RPBE ΔSCF on r²SCAN+rVV10 geometries gives an Al atom (bonded to O and 2 C, and to 2 Ni of the surface) of intact adsorbed AlMe2(OiPr) on clean NiSi(010) (Pnma setting, b the shortest axis) (surface coverage 0.44 nm⁻²) (remark: its lab check passed, but had no case like this; the thin slab distorts; the surface is metastable, as it has a lower form; its calibration, in a metal, may not carry over; at best metastable, as a reacted form is lower) a core-level Al 2p3/2 binding energy (from the Fermi level, calibrated to one measured line) of 73.15 eV. r²SCAN+rVV10//rev-vdW-DF2 gives *CH3CH2I → *C2H5 + *I on CH2CHCH2*-precovered Mo(110), 2.7 CH2CHCH2* nm⁻² (surface cell area 1.12 nm²) (remark: the same calculation in rev-vdW-DF2 missed its lab check on clean surfaces' barriers) an activation barrier from the adsorbed reactant of 0.16 eV, a reverse activation barrier from the separately adsorbed products of 2.41 eV and an energy of the transition state less that on the clean surface, both relative to the gas of 0.27 eV.